Calculated properties

Within ωB97M-V//ωB97X-D3(BJ), anion dissociation (SeF$_6$⁻ → SeF$_5$⁻ + F, gas phase) (remark: not checked against measurements; unsure, as CCSD(T) disagrees) is found to have a dissociation energy at 0 K of 1.78 eV.

Within ωB97M-V//ωB97X-D3(BJ), the gas-phase dissociation AlCl2(NHMe)⁻ → AlCl2 + NHMe⁻ (remark: not checked against measurements) is found to have a dissociation energy at 0 K of 4.46 eV.

the gas-phase dissociation EtCp⁺ → C5H4⁺ (SMILES [C]1C=CC=C1) + C2H5 (parent molecule: ethylcyclopentadienyl radical) was studied in ωB97M-V//ωB97X-D3(BJ) (remark: not checked against measurements; a ground state's spin is unsure), where its dissociation energy at 0 K equals 5.09 eV.

the gas-phase dissociation SiH2(NMe2)⁺ → SiH(NMe2) + H⁺ was studied in ωB97M-V//ωB97X-D3(BJ) (remark: not checked against measurements), where its dissociation energy at 0 K equals 9.29 eV.

Within ωB97M-V//ωB97X-D3(BJ), the CFBrI + F⁺ dissociation channel of isolated CF$_2$BrI⁺ (remark: not checked against measurements) is found to have a dissociation energy at 0 K of 12.35 eV.

Within ωB97M-V//ωB97X-D3(BJ), the gas-phase dissociation CH2FCH=CH2⁻ (in loosely held pieces) → CHFCHCH2⁻ + H (parent molecule: 3-fluoropropene) (remark: not checked against measurements; the ion is at best metastable) is found to have a dissociation energy at 0 K of 2.78 eV.

Within ωB97M-V//ωB97X-D3(BJ), anion dissociation (GeOBr$_2$⁻ → GeOBr⁻ + Br, gas phase) (remark: not checked against measurements) is found to have a dissociation energy at 0 K of 1.71 eV.

Within ωB97M-V//ωB97X-D3(BJ), the gas-phase dissociation MeNO2⁺ → NO2⁺ + CH3 (parent molecule: nitromethane) (remark: not checked against measurements) is found to have a dissociation energy at 0 K of 1.18 eV.

Within ωB97M-V//ωB97X-D3(BJ), the gas-phase dissociation C2H5Cl⁻ (in loosely held pieces) → CH2Cl + CH3⁻ (parent molecule: chloroethane) (remark: not checked against measurements) is found to have a dissociation energy at 0 K of 3.90 eV.

Within ωB97M-V//ωB97X-D3(BJ), the reaction MoCl(CO)$_4$⁺(g) → MoCl(CO)$_3$⁺(g) + CO(g) (remark: not checked against measurements; far from the other functionals; a ground state's spin is unsure) is found to have a dissociation energy at 0 K of 1.15 eV.

Within ωB97M-V//ωB97X-D3(BJ), the gas-phase dissociation SnEt3⁺ → SnEt2⁺ + C2H5 (remark: not checked against measurements) is found to have a dissociation energy at 0 K of 2.79 eV.

Within ωB97M-V//ωB97X-D3(BJ), the gas-phase dissociation ZnH(OEt)⁺ → Zn(OEt)⁺ + H (remark: not checked against measurements) is found to have a dissociation energy at 0 K of 2.55 eV.

Within ωB97M-V//ωB97X-D3(BJ), anion dissociation (BiOF⁻ → BiF⁻ + O, gas phase) (remark: not checked against measurements) is found to have a dissociation energy at 0 K of 3.85 eV.

the gas-phase dissociation AsCl⁻ → As + Cl⁻ was studied in ωB97M-V//ωB97X-D3(BJ) (remark: not checked against measurements), where its dissociation energy at 0 K equals 0.90 eV.

elimination of a neutral Ag atom from gaseous Ag(O$_2$CH)⁻ to form O$_2$CH⁻ was studied in ωB97M-V//ωB97X-D3(BJ) (remark: not checked against measurements), where its dissociation energy at 0 K equals 1.01 eV.

Within ωB97M-V//ωB97X-D3(BJ), the gas-phase dissociation NbO⁻ → Nb⁻ + O (remark: not checked against measurements; an atom's spin-orbit lowering may be too small) is found to have a dissociation energy at 0 K of 7.83 eV.